First-principles data

r2SCAN with HSE06 band edges gives a zirconium interstitial (Zr_i) in Ca2ZrO4 (Pbam) (remark: further charges may be stable) a (0/+) thermodynamic transition level above the valence band edge of 4.84 eV and a (0/+) thermodynamic transition level below the conduction band edge of 0.63 eV.
HSE predicts that a substitutional magnesium impurity at the aluminum site (Mg_Al) in BaAl4O7 (Pmn21) (4b position, fractional coordinates 0.25, 0.18, 0.47) (remark: further charges may be stable) has a (-/+) thermodynamic transition level above the valence band edge of 1.21 eV and a (-/+) thermodynamic transition level below the conduction band edge of 4.84 eV.
HSE predicts that antisite tellurium on the gallium sublattice (Te_Ga) in Ga2Te3 (gallium(III) telluride) (Cc) (Wyckoff site 4a, x = 0.03, y = 0.25, z = 0.5) (remark: further charges may be stable) has a (0/+) thermodynamic transition level above the valence band edge of 0.32 eV, a (0/+) thermodynamic transition level below the conduction band edge of 1.03 eV, a (-/0) thermodynamic transition level above the valence band edge of 0.39 eV, a (-/0) thermodynamic transition level below the conduction band edge of 0.96 eV, a (3-/-) thermodynamic transition level above the valence band edge of 1.32 eV and a (3-/-) thermodynamic transition level below the conduction band edge of 0.03 eV.
HSE predicts that a silver interstitial (Ag_i) in tetragonal silver gallium sulfide has a (0/+) thermodynamic transition level above the valence band edge of 2.25 eV and a (0/+) thermodynamic transition level below the conduction band edge of 0.03 eV.
r2SCAN+rVV10 gives the (100) surface of RbLiBr2 (Cmcm) (ending in RbLiBr2 over RbLiBr2) a surface energy of 0.3 J m⁻².
HSE predicts that a vacancy of Si next to interstitial H in HfSiO4 (I41/amd) (remark: the host may rearrange around v_Si–H_i(+1); the host may rearrange around v_Si–H_i(0)) has a (0/+) thermodynamic transition level above the valence band edge of 2.13 eV and a (0/+) thermodynamic transition level below the conduction band edge of 5.11 eV.
r2SCAN+U predicts that a neutral fluorine-site vacancy (v_F) in NiVF6 (P-1) (Wyckoff position 2i (0.48, 0.38, 0.25), F-rich limit) has a change in net magnetic moment of 1 μ_B.
HSE gives a complex of an oxygen interstitial and a substitutional silicon impurity at the hafnium site (O_i–Si_Hf) in ferroelectric orthorhombic hafnium oxide (remark: some electrons of Si_Hf–O_i(-4) may be the host's own) a (4-/2-) thermodynamic transition level above the valence band edge of 5.38 eV and a (4-/2-) thermodynamic transition level below the conduction band edge of 0.70 eV.
r²SCAN gives a (011)-oriented surface of La3BiO7 (Cmcm) (outermost layer O, subsurface 2 O) a filled surface-state position with respect to the VB maximum of 0.17 eV and a mean tensile surface stress (τ_11 + τ_22)/2 of 1.4 N/m.
HSE gives the (010) surface of SrCaCoF7 (Pnma) (ending in F over F and SrCaCoF3, from the bulk band edges) an electron affinity of 5.5 eV.
r2SCAN+rVV10 with HSE06 band edges gives Sn on S's site in Pt2SnS6 (C2/m) (site 4i at 0.32 0 0.42, in the growth that favours it most) (remark: further charges may be stable) a formation energy (E_F = E_g/2) of 2.08 eV.
HSE predicts that a sulfur-site vacancy (V_S) in KS2O3 (potassium tetrathionate) (Cc) (Wyckoff site 4a, x = 0.38, y = 0.14, z = 0.84) (remark: further charges may be stable) has a (2-/0) thermodynamic transition level above the valence band edge of 3.83 eV and a (2-/0) thermodynamic transition level below the conduction band edge of 1.29 eV.
r²SCAN gives a (010)-oriented surface of Y2Cu2O5 (Pnma) (outermost layer Y, subsurface 2 O, from the bulk band edges) an electron affinity of 2.7 eV.
r2SCAN+rVV10 predicts that a (010)-oriented surface of β-tellurium dioxide (Pbca) (outermost layer O, subsurface Te, O and O, from the bulk band edges) has an ionization potential (IP) of 7.0 eV.
r²SCAN gives a complex of a substitutional lithium impurity at the zinc site and a substitutional lithium impurity at the zinc site (Li_Zn–Li_Zn) in zinc blende ZnSe (F-43m) a ΔE relative to the closest pair (lowest found, q = -2, d = 5.67 Å) of -0.15 eV.
r2SCAN+rVV10 gives a (201)-oriented surface of BaPd2Se4 (P21/m) (outermost layer Se (out of BaPdSe), subsurface 3 Se, BaPd (out of BaPdSe) and 2 Pd) a surface energy of 0.6 J m⁻².